DFT results

Calculations on the reaction Ru(CH3C(CH)CHC(CH2)CH3)(EtCp)* → Ru(EtCp)* + CH3C(CH)CHC(CH2)CH3* on Ru(0001) with harmonic transition-state theory on optB88-vdW//rev-vdW-DF2 (remark: the same calculation in rev-vdW-DF2 missed its lab check on barriers; the barrier may be far too high, as the path may not begin at the reactant's lowest pose) yield a log10(kf/s⁻¹) at 200 °C of 8.7, a log10(kf/s⁻¹) at 300 °C of 9.4, a log10(kf/s⁻¹) at 400 °C of 9.9 and a log10 of the backward rate constant in site⁻¹ s⁻¹ at 300 °C and unit coverages of 6.5.
Calculations on the reaction cyclo[C(CH2CH3)CH2CH2CH2CH2CH]* → cyclo[C(CH2CH3)CH2CH2CH2CHCH]* + H* on Mo(111) with harmonic transition-state theory on r²SCAN+rVV10//rev-vdW-DF2 (remark: the same calculation in rev-vdW-DF2 missed its lab check on barriers) yield a log10(kf/s⁻¹) at 200 °C of 12.2, a log10(kf/s⁻¹) at 300 °C of 12.3, a log10(kf/s⁻¹) at 400 °C of 12.4, a log10 of the backward rate constant in site⁻¹ s⁻¹ at 300 °C and unit coverages of 6.4 and a log10 γ at 300 °C, γ = reaction probability per gas-surface collision of 0.0.